Crystal, Space group, System, Method, Remark, Result, expt.
CdSe4Zn, #14, +2.25% shear strain between [001] and [010], HSE06 hybrid DFT, -, average nearest-neighbor distance 2.476 angstrom; shortest Se–X distance (X in the first shell) 2.351 angstrom; longest Se bond length in the first coordination shell 2.840 angstrom, -
B2O6PtSr, #148, -, LAK, -, median energy of optical excitations 7.760 eV, -
Ni2VZn3, #123, -, HSE06 hybrid DFT, doubtful: it includes the strain energy of another functional's geometry, E_f -0.13 eV atom⁻¹, -
Ga3Mn2, #83, spins alternating (001) planes, DFT (PBEsol), -, unit-cell parameter a 6.057 angstrom; unit-cell edge length c 3.691 angstrom; mass per unit volume 7.823 g/cm3; average nearest-neighbor distance 2.584 angstrom, -
S4SeSn3Te, -, ultrathin sheet, HSE06@PBE, doubtful, conduction band minimum below the vacuum level 4.85 eV, -
InAlPSb, P3m1, -, PET-OMat-S (machine-learned potential), without LO-TO splitting, highest optical phonon frequency at Γ 325 1/cm, -
K2TaAlO6, Fm-3m, -3% uniaxial strain along [001], HSE06 hybrid DFT, -, calculated band gap 0.00 eV, -
NbRe2S3Se3, #156, -, HSEsol, -, "near-Fermi-level density of states (DOS, window half-width ≈ 0.2 eV) 0.471 states/eV per atom", -
BaP2Pd2, #12, at 3 GPa, HSE06 hybrid DFT, -, calculated band gap 0.00 eV, -
CoNi2Si, #216, -, HSEsol, -, lowest zone-center optical phonon frequency (negative if imaginary) 210.8 1/cm, -
Co2B (dicobalt boride), #140, no spin, AM05, -, calculated band gap 0.00 eV, "Co2B (I4/mcm): band gap 0 eV (a metal, no gap)"
spinel MgO4Ti2, -, "-3.6% biaxial strain in the (111) plane, other dimensions held", SOGGA, -, "near-Fermi-level density of states (DOS, window half-width ≈ 0.4 eV) 0.511 states/eV per atom; ΔE vs. the undeformed cell 39.74 meV per atom; ⟨σ∥⟩ (tension positive) -17.42 GPa", -
Pb4S2SnTe3, #107, -, PET-OMAD-S (machine-learned potential), -, atomic volume 30.0 Å^3/atom, -
Hg3Zn3S4Se2, P3m1, -, SOGGA11, doubtful: it includes the strain energy of another functional's geometry, E_f -0.34 eV atom⁻¹, -
NScZr, #187, -, DFT (PBEsol), -, E_f -1.38 eV atom⁻¹, -
Sr5O4Se, C2/m, -, DFT (PBEsol), doubtful, directional harmonic mean hole mass ⟨1/mh*⟩⁻¹ 0.640 m_0, -
CaCu4EuMg4, #2, -, DFT (PBEsol), -, E_f -0.09 eV atom⁻¹, -
Ba7O2Y3, #65, -, DFT (PBEsol), -, "near-Fermi-level density of states (DOS, window half-width ≈ 0.4 eV) 1.489 states/eV per atom; shear modulus (VRH average) 12.13 GPa; Young's modulus E in the Hill approximation 30.98 GPa; Poisson's ratio from the Hill-averaged bulk and shear moduli 0.277; aggregate compressional wave velocity VP 2.824 km s⁻¹; transverse sound velocity vt of the polycrystalline aggregate 1.568 km s⁻¹", -
Ti2Co4AlIr, P4/mmm, -, MACE-MPA-0 (machine-learned potential), -, elastic stiffness constant C44 127.2 GPa; Poisson's ratio from the Hill-averaged bulk and shear moduli 0.310; aggregate compressional wave velocity VP 6.042 km s⁻¹; transverse sound velocity vt of the polycrystalline aggregate 3.171 km s⁻¹; θD from the mean sound velocity 455.0 K, -
Ag3InY4, #123, -, PET-MAD-S 1.6 (machine-learned potential), without LO-TO splitting, highest optical phonon frequency at Γ 152 1/cm, -
CTe2 (carbon ditelluride), #136, at 2 GPa, HSE06+D3, -, unit-cell parameter a 6.533 angstrom; unit-cell edge length c 4.372 angstrom; mass per unit volume 4.757 g/cm3; average nearest-neighbor distance 1.894 angstrom; shortest Te–X distance (X in the first shell) 1.894 angstrom; longest Te bond length in the first coordination shell 1.894 angstrom, -
CdCo4Pt5, #123, -, DFT-LDA, -, atomic volume 13.3 Å^3/atom, -
Cu7Pt3, #8, -, EAM (force field), -, shear modulus (VRH average) 42.88 GPa; Young's modulus E in the Hill approximation 117.0 GPa; Poisson's ratio from the Hill-averaged bulk and shear moduli 0.364; aggregate compressional wave velocity VP 3.788 km s⁻¹; transverse sound velocity vt of the polycrystalline aggregate 1.750 km s⁻¹; θD from the mean sound velocity 254.8 K, -
F6MoTl, #225, -, r2SCAN meta-GGA, -, atomic volume 25.5 Å^3/atom, -
Al3Y2, #63, -, DFT (PBEsol), -, E_f -0.48 eV atom⁻¹, -
GaVO4 (gallium orthovanadate), #88, -, DFT (PBEsol), -, shear modulus (VRH average) 25.99 GPa; Young's modulus E in the Hill approximation 66.02 GPa; elastic stiffness constant C11 179.8 GPa; elastic stiffness constant C12 104.2 GPa; elastic stiffness constant C13 38.20 GPa, -
AgSe8W6, #148, on the lattice of Cr6AgSe8, SevenNet-l3i5 (machine-learned potential), -, elastic stiffness constant C44 25.06 GPa; Poisson's ratio from the Hill-averaged bulk and shear moduli 0.408; aggregate compressional wave velocity VP 3.390 km s⁻¹; transverse sound velocity vt of the polycrystalline aggregate 1.337 km s⁻¹; θD from the mean sound velocity 169.6 K, -
Br3CF3Ge, #12, on the lattice of CCl3F3Ge, HSEsol, -, average electron effective mass 1.44 m_0, -
Cs3NaTe4, #71, +0.8% uniaxial strain along [001], HSE06 hybrid DFT, -, unit-cell parameter a 5.847 angstrom; b-axis lattice constant 6.584 angstrom; unit-cell edge length c 20.76 angstrom; mass per unit volume 3.873 g/cm3; average nearest-neighbor distance 3.261 angstrom; shortest Cs–X distance (X in the first shell) 3.895 angstrom, -
As2S2Sb4Se, #2, P-1 order, MS-B86bl, doubtful: it includes the strain energy of another functional's geometry, E_f -0.01 eV atom⁻¹, -
As2Ni9Zn, #123, -, SevenNet-0 (machine-learned potential), -, shear modulus (VRH average) 35.03 GPa; Young's modulus E in the Hill approximation 97.96 GPa; elastic stiffness constant C11 196.2 GPa; elastic stiffness constant C12 141.4 GPa; elastic stiffness constant C13 141.3 GPa; elastic stiffness constant C33 202.2 GPa, -
Ca3O6S, #148, -, WC, -, elastic stiffness constant C33 249.9 GPa; elastic stiffness constant C44 43.40 GPa; Poisson's ratio from the Hill-averaged bulk and shear moduli 0.341; aggregate compressional wave velocity VP 7.497 km s⁻¹; transverse sound velocity vt of the polycrystalline aggregate 3.679 km s⁻¹; θD from the mean sound velocity 550.0 K, -